Calculated properties

Calculations on a vacancy–S defect pair (v_{Si}–S_{Si}) in diamond cubic Si (charge +1, spin 1/2, about Cs symmetry, nucleus: S with 3 Si at 2.31 to 2.32 Å, part of the defect, 4.03 Å from the atom with the most spin) with DD-PBE0 on HSE06 geometries (remark: rough, as it's sensitive to the k-mesh; the isotropic part lacks core polarization) yield a ³³S Fermi contact hyperfine coupling of 2.63 MHz and an anisotropic ³³S hyperfine parameter b (A∥ = a + 2b) of 0.32 MHz.

With PBEsol on HSE06 geometries, we obtain for a S substitutional on O (S_{O}) in monoclinic HfO2 (P2_1/c, no. 14) (charge +3, spin 1/2, on the O site with 3 Hf at a mean 2.08 Å, about C1 symmetry, nucleus: S with 2 O at 1.70 to 1.98 Å and 3 Hf at 2.49 to 2.84 Å, part of the defect and with the most spin) (remark: this charge is never the stable one; the isotropic part lacks core polarization) a ³³S Fermi contact hyperfine coupling of 200 MHz and an anisotropic ³³S hyperfine parameter b (A∥ = a + 2b) of 45.2 MHz.

With PBEsol on HSE06 geometries, we obtain for S on O's site in InGaZnO4 (P2/m) (Ga and Zn ordered in rows, charge +3, spin 1/2, on the O site with 3 In and 1 Zn at a mean 2.12 Å, about C1 symmetry, nucleus: S with 1 O at 1.63 Å, 1 Zn at 2.37 Å and 1 In at 2.49 Å, part of the defect and with the most spin) (remark: this charge is never the stable one; the isotropic part lacks core polarization) a ³³S Fermi contact hyperfine coupling of 60.3 MHz and an anisotropic ³³S hyperfine parameter b (A∥ = a + 2b) of 48.6 MHz.